Calculated properties

Q: What does r²SCAN+D4 give for orthorhombic TaI4Br (#59)?
A: The formation energy per atom is -0.59 eV/atom.